crystal & space group & method & remark & formation energy [eV/atom] \\
\hline
BaSrTi$_{2}$O$_{6}$ & Fm$\bar{3}$m & DFT-PBE & doubtful: it includes the strain energy of another functional's geometry & -3.1 \\
Cs$_{2}$ClBr & P4/mmm & SCAN & - & -2.2 \\